DFT results

At the MACE-MPA-0 (machine-learned potential) level, monoclinic Fe₅Ga(110) surface [#12] (slab thickness = 10.4 Å) shows a γ_surf of 2.48 J m⁻². According to r2SCAN+rVV10, Pt incorporated on the Cu sublattice in stannite Cu₂HgGeS₄ [#121] (on 1 of 8 sublattice sites) has a computed HOMO-LUMO gap of 0.000 eV. At the EAM (force field) level, Pt4NiAlCo4 [Cmmm] shows a compression modulus of 199 GPa. According to PET-MAD-S 1.6 (machine-learned potential), tetragonal Ti₂NbZn₃(110) surface [#123] (slab thickness = 7.9 Å) has a γ_surf of 2.01 J m⁻².